Computed values

At the RPBE level, SiH3Cl adsorbed on bare C54-TiSi2(001) (coverage 0.64 per nm², intact) (remark: the thin slab distorts; the surface is metastable, as it has a lower form; at best metastable, as a reacted form is lower in r2SCAN+rVV10) shows a shortest Si(adsorbate)-Ti(surface) bond length of 2.63 Å.